First-principles data

At the r²SCAN level, AcO<sub>6</sub>Ra<sub>2</sub>Ta (No. 148) shows a calculated energy gap of 4.15 eV.
At the HSE06+D3 level, As<sub>5</sub>O<sub>18</sub>Sb<sub>7</sub> (No. 7) shows a calculated energy gap of 3.34 eV.
According to HSE06, Cs2ScGaBr6 (Fm-3m) has a calculated energy gap of 3.33 eV.
According to HSE06, Ba<sub>6</sub>CdNb<sub>2</sub>O<sub>18</sub>Sn<sub>3</sub> (No. 87) has a calculated energy gap of 3.16 eV.
According to HSE06, InSb2S4Cl (C2/m) has a calculated energy gap of 1.88 eV.
According to HSE06, C<sub>2</sub>H<sub>12</sub>B<sub>10</sub> (No. 12) has a calculated energy gap of 7.45 eV.
According to PBEsol, RuSiTc<sub>2</sub>V<sub>2</sub> (No. 65) has a calculated energy gap of 0.00 eV.
According to DD-r²SCANH with spin-orbit coupling, FI<sub>2</sub>KO<sub>5</sub> (No. 7) has a calculated energy gap of 5.53 eV.
According to HSE06, HgMgSe<sub>2</sub> (No. 115) has a calculated energy gap of 1.51 eV.
According to r²SCAN, BaSrNH (R3m) has a calculated energy gap of 1.80 eV.
According to GW (G0W0@r²SCAN), CsPt<sub>2</sub>S<sub>3</sub> (No. 166) (start: r²SCAN) has a calculated energy gap of 2.23 eV.
According to HSE06+D3, BiInSe<sub>2</sub>Te (No. 160) has a calculated energy gap of 0.68 eV.